First-principles data

Q: What does DD-RSH-CAM give for a tantalum interstitial defect in 3R-moly disulfide (remark: this charge state isn't settled)?
A: The nearest-neighbour Ta–S distance, charge state -1 is 2.34 Å.